Simulation summary

According to HISS, a nanosheet of InSbSe (space group Pm) (1-layer) has a theoretical smallest direct gap of 2.560 eV and a directionally averaged hole effective mass (harmonic mean) of 3.131 m0.

According to hybrid DFT (HSE06), the (001) surface of K2MgH4 (space group I4/mmm) (13.4 Å film) has a theoretical smallest direct gap of 3.516 eV.